crystal; space group; case; theory; remark; result; experiment
Ta-Mo-Rh compound Ta3Mo2Rh; Cmmm; -; vdW-DF-cx; doubtful: it includes the strain energy of another functional's geometry; ΔE_f -0.31 eV/atom; -
CeTeCl; P4/nmm; (100) surface, 4.4 Å film; PBEsol; -; surface energy per unit area 0.33 J m-2; -
AgSnCrSe3 (silver tin chromium selenide); Cmcm; -; HSE06; -; largest on-site spin moment 3.139 μ_B; -
Ca2Ir3RhP4 (calcium iridium rhodium phosphide); C222; Te replacing P (site 1 of 3), 1 in 12; HSE06; -; N(E) within ~0.4 eV of E_F 0.311 states/eV per atom; -
RbAgHgSe2 (rubidium silver mercury selenide); C2/m; (010) face, 6.6 Å film; PBEsol; -; ionization potential 4.32 eV; -
BaPt2GeBi; P21/m; (100) surface, 4.8 Å film; r2SCAN; -; calculated bandgap 0.00 eV; -
TaCrAlC (tantalum chromium aluminum carbide); P-6m2; (11-20) face, 6.0 Å film; HSE06; -; calculated bandgap 0.00 eV; -
TiMo3S2Te6; Pm; Bi substituting for Mo (next to 2 S and 4 Te), 1 in 6; SevenNet-0 (machine-learned potential); doubtful: it includes the strain energy of another functional's geometry; energy of substitution 1.77 eV; -
Te4O6Cl3F; P1; -; r2SCAN+D3(BJ); doubtful: the cell and its end members may not have kept one structure; alloy formation enthalpy from the P-1 parent compounds Te2O3F2 and Te2O3Cl2 15.27 meV per atom; -
Fe-Pd-Ag compound FePd9Ag2; P4/mmm; In replacing Ag, 1 in 4; MACE-MPA-0 (machine-learned potential); -; energy of substitution -1.70 eV; -
VSnS4 (vanadium tin sulfide); C2/m; 2D sheet, 2 layers; PBEsol+DMFT; -; "maximum dynamically screened moment of a d shell in the paramagnetic state 0.657 μ_B; max. d-shell μ_inst 1.855 μ_B; mass enhancement m*/m 1.530"; -
V3PdN (vanadium palladium nitride); R-3m; S replacing N, 1 in 7; HSE06; doubtful: the cells may differ in a second way, such as a distortion that only some of them made, so their differences needn't come from the stated change; energy of substitution 2.10 eV; -
Mo-Ru-Ni compound MoRu4Ni3; Pmm2; Fe replacing Ru (next to 4 Mo, 4 Ni and 4 Ru), 1 in 16; PET-OMat-S (machine-learned potential); -; energy of substitution 0.07 eV; -
Mn2CoB2; Cmmm; Al substituting for Co, 1 in 6; HSE06; -; "N(E) within ~0.4 eV of E_F 0.211 states/eV per atom; spin polarization near E_F 18.03 %; M_tot per cell 47.2 μ_B; largest on-site spin moment 3.541 μ_B"; -
Cr-Rh compound CrRh8; -; (100)-cut slab, about 8 Å thick ({110} on the underlying cubic axes), with Au for the outermost Rh; r2SCAN; doubtful; "N(E) within ~0.2 eV of E_F 1.058 states/eV per atom; spin polarization near E_F 26.53 %; largest on-site spin moment 2.795 μ_B"; -
AlN (aluminum nitride); P4_2/mnm; -; HSE12s; -; calculated bandgap 5.42 eV; AlN (wurtzite, P63mc): band gap = 6.23 eV